DFT results

When ordered CdAs₁.₅P₀.₅ [C2] is calculated with GGA-PBEsol, the formation enthalpy is -0.04 eV atom⁻¹.
We ran DFT-LDA on Pt₅YTe [P4/mmm] and found that its formation enthalpy is -0.61 eV atom⁻¹.
When SnHgCs₂S₄ [C2] is calculated with r²SCAN, the formation enthalpy is -0.92 eV atom⁻¹.
When ZnLi₂Cl₂Br₂ [Cmmm] is calculated with PBEsol+D3(BJ), the formation enthalpy is -1.69 eV atom⁻¹.
We ran HSE on SnScSr [P4/nmm] (remark: doubtful: it includes the strain energy of another functional's geometry) and found that its formation enthalpy is -0.62 eV atom⁻¹.
When AlZnAu₂In [P3m1] is calculated with r²SCAN, the formation enthalpy is -0.25 eV atom⁻¹.
When Zn₅CdS₄Se₂ [P3m1] is calculated with DFT-LDA, the formation enthalpy is -0.79 eV atom⁻¹.
We ran GGA-PBEsol on Cs₆B₂S₅O [Pm] and found that its formation enthalpy is -1.22 eV atom⁻¹.
When Hf₂CdMgO₆ [Amm2] is calculated with BEEF-vdW, the formation enthalpy is -2.79 eV atom⁻¹.
We ran r²SCAN on Ni3Sb [P63/mmc] and found that its formation enthalpy is -0.08 eV atom⁻¹. Measurements on Ni3Sb (δ, Pmmn) find a formation enthalpy of -75.3 kJ/mol.
When AgBS2 [C2/m] is calculated with TM (remark: doubtful: it includes the strain energy of another functional's geometry), the formation enthalpy is -0.17 eV atom⁻¹.
We ran GGA-PBEsol on Ca3Hf2ZrN6 [C2/m] and found that its formation enthalpy is -1.69 eV atom⁻¹.
We ran vdW-DF-cx on AlGaNAs [Pmn2₁] and found that its formation enthalpy is -0.65 eV atom⁻¹.
We ran GGA-PBEsol on HgPbSrO₂ICl [Cm] and found that its formation enthalpy is -1.49 eV atom⁻¹.
When SnAuNi₂ [I4/mmm] is calculated with PET-OMat-S (machine-learned potential), the formation enthalpy is -0.11 eV atom⁻¹.
We ran SevenNet-l3i5 (machine-learned potential) on ordered Mg₀.₂₅Zn₀.₇₅S [P-4m2] and found that its formation enthalpy is -0.96 eV atom⁻¹.
When GaFe [Cmcm] is calculated with HSE (remark: not the ground state), the formation enthalpy is 0.01 eV atom⁻¹.
When InCsSe [Cmcm] is calculated with BEEF-vdW, the formation enthalpy is -0.82 eV atom⁻¹.
When TaNbTiN₃ [Cm] is calculated with GGA-PBEsol, the formation enthalpy is -1.42 eV atom⁻¹.
We ran PET-OMAD-S (machine-learned potential) on LiCsS [P4/nmm] and found that its formation enthalpy is -1.24 eV atom⁻¹.
When Al₃CuNi₂ [Cmmm] is calculated with r²SCAN+rVV10, the formation enthalpy is -0.54 eV atom⁻¹.
We ran BLYP on ZnY₄Ge₃ [P4/mmm] and found that its formation enthalpy is -0.54 eV atom⁻¹.
When AgSF₆ [Fm-3m] is calculated with MS1, the formation enthalpy is -1.24 eV atom⁻¹.
We ran HSE on Sn₃Mo₂Sb [Fmm2] and found that its formation enthalpy is -0.01 eV atom⁻¹.